DFT results

compound; space group; theory; V/N [Å³ per atom]
Sc4Mo2Ge3C3; C2/c; r²SCAN; 15.0